PET-OMAD-S (machine-learned potential) gives Mg4S3Te (R3m) (remark: without LO-TO splitting) an ω_max(Γ) of 374 cm-1.
MACE-MPA-0+D3(BJ) (machine-learned potential) predicts that kesterite ZnCu2GeS4 (+3% isotropic strain within the (110) plane) (remark: without LO-TO splitting) has an ω_max(Γ) of 344 cm-1.
EAM (force field) gives AlCuPt (Ama2) (remark: without LO-TO splitting) an ω_max(Γ) of 308 cm-1.
GGA-PBEsol gives Ga4PAs2Sb (I-4) ([110] axis strained uniaxially by -1%) (remark: without LO-TO splitting) an ω_max(Γ) of 337 cm-1.
r²SCAN predicts that LaGeNO2 (Imma) (remark: without LO-TO splitting) has an ω_max(Γ) of 788 cm-1.
GGA-PBEsol gives AlPt4Ti (Cmmm) (+3% (001) biaxial strain, out-of-plane dimension fixed) (remark: without LO-TO splitting) an ω_max(Γ) of 336 cm-1.
rVV10 predicts that TaMo2VS8 (Pmm2) (+1.5% [010]/[100] shear strain) (remark: without LO-TO splitting) has an ω_max(Γ) of 403 cm-1.
r²SCAN predicts that PdMoTa2 (P4/mmm) (remark: without LO-TO splitting) has an ω_max(Γ) of 243 cm-1.
GFN1-xTB (tight binding) predicts that Cu3AgCl4 (I-42m) (remark: without LO-TO splitting) has an ω_max(Γ) of 251 cm-1.
PET-OMat-S (machine-learned potential) gives RhAg4 (I4/m) (+2.4% uniaxial strain along [001], other dimensions held) (remark: without LO-TO splitting) an ω_max(Γ) of 156 cm-1.
HSE gives Mo2Ge (P4/nmm) (remark: without LO-TO splitting) an ω_max(Γ) of 276 cm-1.
SevenNet-0 (machine-learned potential) predicts that Al4InP3As2 (R3m) (at 1.5 GPa) (remark: without LO-TO splitting) has an ω_max(Γ) of 415 cm-1.
MEAM (force field) gives MoPt (Pmma) (-1.6% biaxial strain in the (010) plane) (remark: without LO-TO splitting) an ω_max(Γ) of 375 cm-1.
MACE-MPA-0 (machine-learned potential) predicts that Zn2CdBeS4 (R3m) (remark: without LO-TO splitting) has an ω_max(Γ) of 545 cm-1.
r²SCAN predicts that Al2ZnSc3 (P4/mmm) (+3% isotropic strain within the (110) plane) (remark: without LO-TO splitting) has an ω_max(Γ) of 277 cm-1.
r²SCAN predicts that AlTa2C MAX phase (remark: without LO-TO splitting) has an ω_max(Γ) of 667 cm-1.